ScPtGa (P-6m2) | HSEsol+SOC (remark: without LO-TO splitting) | highest phonon wavenumber at q = 0 (without LO–TO splitting): 248 cm⁻¹
rhombohedral PdPbF6 (#148), +2% isotropic strain within the (0001) plane | HSE06 (remark: doubtful: it relaxed to a cell whose proportions differ from the given one's by over 8%; without LO-TO splitting) | highest phonon wavenumber at q = 0 (without LO–TO splitting): 575 cm⁻¹